First-principles data

Formula, Symmetry, Method, Magnetic moment [Bohr magnetons per atom]
Mn4Pd, Immm, r2SCAN meta-GGA, 0.00